Calculated properties

CrMnO₆Tc (space group No. 102) by r2SCAN+U -> G-modulus 114 GPa, elastic modulus 296 GPa